With SOGGA11, we obtain for Co3Cu2In [C2/m] (remark: doubtful: it includes the strain energy of another functional's geometry) an E_form of 0.2 eV per atom.
With BEEF-vdW, we obtain for Fe7Ni3 [C2/m] a net magnetization of 1.9 μB/atom. In the lab, Fe0.7Ni0.3 (alloy) shows a saturation moment per atom of 2.272 μB (2 K, mean moment, mainly bcc with minor fcc before annealing).
With MACE-MPA-0 (machine-learned potential), we obtain for Ca2CrAs3 [P-1] a volume per atom of 23 Å3/atom.
Calculations on rock-salt RbF (+2% [001] uniaxial strain) with DFT-r2SCAN (remark: doubtful) yield a harmonic average of the effective mass of holes over crystal directions of 2.804 m₀.